DFT results

Formula  System  Method  Remark  Zero-point energy contribution to the sublimation enthalpy [kJ/mol]
sublimation Ga2(C7H17N2O)2(Me)4(s) → Ga2(C7H17N2O)2(Me)4(g) (C7H17N2O has SMILES CN(C)CC([O-])CN(C)C)  molecular crystal, space group P-1, 1 formula unit per primitive cell, hypothetical packing copied from the In analogue, an ordered model of a disordered crystal  rev-vdW-DF2  this method missed its lab check on differences between like compounds  -1.6
solid Mo(dmamp)2(NtBu)2  molecular crystal, space group P-1, 2 formula units per primitive cell, hypothetical packing copied from the W analogue  rev-vdW-DF2  this method missed its lab check on differences between like compounds  -2.8